Simulation summary

crystal  space group  system  functional  result
(010)-oriented InGa3AlP5 surface  #8  5.9 Å thick  HSE  ⟨d_NN⟩ 2.359 angstrom; slab thickness between the outermost nuclei 4.535 angstrom; shortest nearest-neighbor distance 2.317 angstrom
(110)-oriented PdNi2Zn3 surface  #123  3.9 Å thick  r²SCAN  ⟨d_NN⟩ 2.444 angstrom; slab thickness between the outermost nuclei 2.376 angstrom; shortest nearest-neighbor distance 2.410 angstrom
(100)-oriented Sc2S2Se surface  #71  3.7 Å thick  HSE  ⟨d_NN⟩ 2.401 angstrom; slab thickness between the outermost nuclei 2.727 angstrom; shortest nearest-neighbor distance 2.387 angstrom
Nb3WMo2  -  thin (001)-oriented layer, film thickness ~14 Å, {110}-oriented with respect to the parent cubic axes, Si in place of the outermost Mo  GGA-PBEsol  ⟨d_NN⟩ 2.716 angstrom; thickness between the outermost atoms 11.15 angstrom; distance from a substituted site to the nearest host atom in the film 2.725 angstrom
FrCrSe2  R3m  (11-20) surface, 7.7 Å film  r²SCAN  ⟨d_NN⟩ 2.695 angstrom; slab thickness between the outermost nuclei 8.722 angstrom; shortest nearest-neighbor distance 2.376 angstrom
(010)-oriented Mg2AgInSe4 surface  #8  6.4 Å thick  HSE  ⟨d_NN⟩ 2.520 angstrom; slab thickness between the outermost nuclei 4.818 angstrom; shortest nearest-neighbor distance 2.447 angstrom
Ni3GaTe2  #194  ultrathin sheet, layer number N = 1  r2SCAN+D3(BJ)  ⟨d_NN⟩ 2.443 angstrom; thickness between the outermost atoms 4.984 angstrom; a-axis lattice constant 3.939 angstrom
(100)-oriented TaNiSi surface  #62  9.2 Å thick  r²SCAN  ⟨d_NN⟩ 2.372 angstrom; slab thickness between the outermost nuclei 8.817 angstrom; shortest nearest-neighbor distance 2.205 angstrom
Sc3GaAlN5  Imm2  (010) surface, 6.6 Å film  HSE  ⟨d_NN⟩ 2.120 angstrom; slab thickness between the outermost nuclei 4.462 angstrom; shortest nearest-neighbor distance 2.052 angstrom
Ru3Ga2Al  -  (010) film, about 13 Å thick ({110} on the underlying cubic axes), with Si for the outermost Ga  GGA-PBEsol  ⟨d_NN⟩ 2.528 angstrom; thickness between the outermost atoms 10.49 angstrom; distance from a substituted site to the nearest host atom in the film 2.444 angstrom
(100)-oriented Pt7SnSb2 surface  #139  7.9 Å thick  r²SCAN  ⟨d_NN⟩ 2.640 angstrom; slab thickness between the outermost nuclei 6.881 angstrom; shortest nearest-neighbor distance 2.575 angstrom
Al  Fm-3m  (001) surface, 6.0 Å film  r²SCAN  ⟨d_NN⟩ 2.816 angstrom; slab thickness between the outermost nuclei 3.975 angstrom; shortest nearest-neighbor distance 2.816 angstrom
Li2HfCl6  #148  ultrathin sheet, layer number N = 1  HSE06+D3  ⟨d_NN⟩ 2.472 angstrom; thickness between the outermost atoms 2.774 angstrom; a-axis lattice constant 6.324 angstrom
(100)-oriented Sr4SbTe2Cl surface  #139  6.5 Å thick  HSE  ⟨d_NN⟩ 3.188 angstrom; slab thickness between the outermost nuclei 3.832 angstrom; shortest nearest-neighbor distance 3.065 angstrom
(10-10)-oriented Sr6ZnBi2 surface  #189  15.3 Å thick  GGA-PBEsol  ⟨d_NN⟩ 3.357 angstrom; slab thickness between the outermost nuclei 13.70 angstrom; shortest nearest-neighbor distance 3.271 angstrom
(110)-oriented Sr2Ca2In2N surface  #141  5.5 Å thick  r²SCAN  ⟨d_NN⟩ 2.534 angstrom; slab thickness between the outermost nuclei 4.490 angstrom; shortest nearest-neighbor distance 2.153 angstrom
InVCGe  #160  ultrathin sheet, layer number N = 1  rev-vdW-DF2  ⟨d_NN⟩ 2.321 angstrom; thickness between the outermost atoms 4.974 angstrom; a-axis lattice constant 2.969 angstrom
(110)-oriented Sc3MnNi2 surface  #123  4.4 Å thick  r²SCAN  ⟨d_NN⟩ 2.518 angstrom; slab thickness between the outermost nuclei 2.369 angstrom; shortest nearest-neighbor distance 2.482 angstrom
MgZn2SSe2  I-4m2  (100) surface, 6.0 Å film  HSE  ⟨d_NN⟩ 2.393 angstrom; slab thickness between the outermost nuclei 4.368 angstrom; shortest nearest-neighbor distance 2.300 angstrom
(110)-oriented Sc5Ru4Rh surface  #123  9.0 Å thick  r²SCAN  ⟨d_NN⟩ 2.704 angstrom; slab thickness between the outermost nuclei 6.751 angstrom; shortest nearest-neighbor distance 2.674 angstrom
(001)-oriented orthorhombic CsO4I surface  -  14.4 Å thick  HSE  ⟨d_NN⟩ 1.990 angstrom; slab thickness between the outermost nuclei 12.47 angstrom; shortest nearest-neighbor distance 1.762 angstrom
AuAsTe  -  thin (010)-oriented layer, ~8 Å thick, indexed on the ordered crystal's axes, outermost As replaced by P  GGA-PBEsol  ⟨d_NN⟩ 2.490 angstrom; thickness between the outermost atoms 7.098 angstrom; distance from a substituted site to the nearest host atom in the film 2.341 angstrom
(010)-oriented AgCu5 surface  #38  5.3 Å thick  r²SCAN  ⟨d_NN⟩ 2.439 angstrom; slab thickness between the outermost nuclei 4.047 angstrom; shortest nearest-neighbor distance 2.372 angstrom
(001)-oriented AuAg2Sn4 surface  #12  11.0 Å thick  r²SCAN  ⟨d_NN⟩ 2.815 angstrom; slab thickness between the outermost nuclei 9.059 angstrom; shortest nearest-neighbor distance 2.770 angstrom